Simulation summary

With HSE06 hybrid DFT, we obtain for phosphorus replacing oxygen (P$_{O}$) in η-Ti$_{4}$Cu$_{2}$O (1-in-4 replacement) a substitutional energy of 4.0 eV.

Calculations on tungsten replacing titanium (W$_{Ti}$) in Ti$_{3}$AuH$_{3}$ (No. 223) (1-in-12 replacement) with WC (remark: doubtful: it includes the strain energy of another functional's geometry) yield a substitutional energy of 1.6 eV.

Calculations on bismuth replacing antimony (Bi$_{Sb}$) in Hf$_{3}$Sb (No. 1) (1-in-8 replacement) with PET-OMat-S (machine-learned potential) yield a substitutional energy of 1.2 eV.

With r2SCAN meta-GGA, we obtain for bismuth replacing selenium (Bi$_{Se}$) in Hg$_{2}$Zn$_{2}$S$_{3}$Se (No. 8) (1-in-4 replacement) a substitutional energy of 2.6 eV.

With DFT-LDA, we obtain for arsenic replacing silicon (As$_{Si}$) in MgCu$_{2}$SiS$_{4}$ (No. 31) (1-in-4 replacement) (remark: doubtful: it includes the strain energy of another functional's geometry) a substitutional energy of 2.7 eV.

Calculations on aluminum replacing arsenic (Al$_{As}$) (site 2 of 2) in Ca$_{8}$As$_{5}$S (No. 82) (1-in-10 replacement) with r²SCAN+SOC (remark: doubtful: it includes the strain energy of another functional's geometry) yield a substitutional energy of 2.5 eV.

Calculations on Zr substituting for Sc (14-fold site) in Sc4Pt2NiZn (R-3m) (1 in 16) with r2SCAN meta-GGA yield a substitutional energy of 0.5 eV.

With HSE06 hybrid DFT, we obtain for Si substituting for Ga in CdGa2O4 (P-42m) (1 in 8) (remark: doubtful: it includes the strain energy of another functional's geometry) a substitutional energy of -1.8 eV.

Calculations on scandium replacing calcium (Sc$_{Ca}$) in CaTi$_{2}$O$_{4}$ (No. 63) (1-in-6 replacement) with MACE-MPA-0 (machine-learned potential) yield a substitutional energy of 0.3 eV.

Calculations on mercury replacing gallium (Hg$_{Ga}$) in Hf$_{2}$GaAs$_{3}$ (No. 115) (1-in-8 replacement) with DFT (PBEsol) yield a substitutional energy of 1.1 eV.

Calculations on cadmium replacing aluminum (Cd$_{Al}$) (next to 2 Co, 2 Ni and 4 Pt) in CoPt$_{3}$Ni$_{2}$Al$_{6}$ (No. 12) (1-in-12 replacement) with PET-OMat-S (machine-learned potential) (remark: not the ground state) yield a substitutional energy of 1.5 eV.

With r2SCAN meta-GGA, we obtain for palladium replacing platinum (Pd$_{Pt}$) in Ca$_{2}$Pt$_{3}$Sn (No. 166) (1-in-12 replacement) (remark: doubtful: it includes the strain energy of another functional's geometry) a substitutional energy of 0.3 eV.

With DFT (PBEsol), we obtain for boron replacing silicon (B$_{Si}$) (site 3 of 3) in Si$_{7}$CGe$_{6}$ (No. 146) (1-in-14 replacement) a substitutional energy of 0.8 eV.

Calculations on titanium replacing silver (Ti$_{Ag}$) in L1₂-ordered Pt$_{3}$Ag (1-in-8 replacement) with AM05 (remark: doubtful: it includes the strain energy of another functional's geometry) yield a substitutional energy of -3.9 eV.

Calculations on sulfur replacing phosphorus (S$_{P}$) (site 2 of 2) in In$_{8}$N$_{3}$P$_{2}$As$_{3}$ (No. 6) (1-in-4 replacement) with MS0 (remark: doubtful: it includes the strain energy of another functional's geometry) yield a substitutional energy of -1.1 eV.

With r²SCAN+rVV10, we obtain for gallium replacing gold (Ga$_{Au}$) in TiAu$_{4}$ (No. 12) (1-in-24 replacement) a substitutional energy of 0.7 eV.

With HSE06 hybrid DFT, we obtain for arsenic replacing bismuth (As$_{Bi}$) in La$_{2}$Sc$_{2}$Bi$_{2}$P (No. 139) (1-in-10 replacement) a substitutional energy of -0.2 eV.

Calculations on cadmium replacing scandium (Cd$_{Sc}$) in discandium carbide (Sc$_{2}$C) (No. 164) (1-in-18 replacement) with r²SCAN+SOC yield a substitutional energy of 1.4 eV.

Calculations on calcium replacing tin (Ca$_{Sn}$) in pyrite-type tin dioxide (1-in-16 replacement) with PET-OMat-S (machine-learned potential) yield a substitutional energy of 0.5 eV.

With DFT-LDA, we obtain for chlorine replacing oxygen (Cl$_{O}$) in cubic perovskite BaNbO$_{3}$ (No. 221) (1-in-24 replacement) (remark: doubtful: it includes the strain energy of another functional's geometry) a substitutional energy of 4.9 eV.

Calculations on lead replacing gallium (Pb$_{Ga}$) in Pd$_{4}$Ga$_{3}$Ge (No. 146) (1-in-12 replacement) with r²SCAN+SOC (remark: doubtful: it includes the strain energy of another functional's geometry) yield a substitutional energy of 1.7 eV.

With HSE06 hybrid DFT, we obtain for aluminum replacing mercury (Al$_{Hg}$) (site 2 of 4) in MgCd$_{2}$Hg$_{4}$Te$_{7}$ (No. 1) (1-in-8 replacement) (remark: doubtful) a substitutional energy of 0.2 eV.

With TPSS, we obtain for Si substituting for W (12-fold site) in W (Pm-3n) (1 in 32) (remark: doubtful: it includes the strain energy of another functional's geometry) a substitutional energy of 0.0 eV.

With SOGGA, we obtain for substitutional yttrium (Y$_{Sn}$) in α-tin (No. 227) (1-in-32 replacement) (remark: doubtful) a substitutional energy of 1.1 eV.

With PET-OMat-S (machine-learned potential), we obtain for Co substituting for Rh in Mg4IrRhSn2 (P-6m2) (1 in 4) a substitutional energy of 1.4 eV.

With rev-vdW-DF2, we obtain for selenium replacing sulfur (Se$_{S}$) (site 1 of 4) in SnPtS$_{4}$ (No. 164) (1-in-24 replacement) a substitutional energy of 0.3 eV.

Calculations on Si substituting for C in TiTaC2 (I41/amd) (1 in 16) with SevenNet-0 (machine-learned potential) yield a substitutional energy of 2.9 eV.

Calculations on germanium replacing arsenic (Ge$_{As}$) in BaZrAs$_{2}$O$_{8}$ (No. 12) (1-in-8 replacement) with DFT (PBEsol) (remark: doubtful: two programs disagree under PBEsol) yield a substitutional energy of 1.2 eV.

Calculations on phosphorus replacing sulfur (P$_{S}$) (next to 5 Pb and 1 Sr) in SrPb$_{3}$S$_{4}$ (No. 65) (1-in-16 replacement) with MACE-MPA-0 (machine-learned potential) yield a substitutional energy of 1.6 eV.

With DFT (PBEsol), we obtain for Ta substituting for La in MgLa2GeO6 (R-3) (1 in 6) a substitutional energy of 4.4 eV.

With GAM, we obtain for indium replacing magnesium (In$_{Mg}$) (site 4 of 4) in Mg$_{2}$SeTe (No. 8) (1-in-16 replacement) (remark: doubtful: it includes the strain energy of another functional's geometry) a substitutional energy of 1.4 eV.

Calculations on copper replacing indium (Cu$_{In}$) in indium monotelluride (InTe) (No. 225) (1-in-16 replacement) with HSE06 hybrid DFT (remark: doubtful) yield a substitutional energy of 0.4 eV.